With r2SCAN+rVV10, we obtain for the reaction Ru(tmm)(CO)3 → Ru(tmm)(CO)2* + CO* (Ru(tmm)(CO)3 = tricarbonyl(trimethylenemethane)ruthenium) at a full inhibitor layer of pyridine (bound by pyridine → C5H4N* + ½ H2; 4.2 per nm²) on bare Pt(111) (1.67 nm² cell) (remark: an unconfirmed saddle) a qB(reacting Pt, TS) from Bader charge analysis of 0.09 e, a qB(reacting Ru, TS) from Bader charge analysis of 0.87 e and a qB(reacting C, TS) from Bader charge analysis of 1.13 e.